KNaO (Cmmm) / SevenNet-0+D3(BJ) (machine-learned potential) / mixing enthalpy with respect to P42/mnm K$_2$O and P42/mnm Na$_2$O 14.85 meV atom⁻¹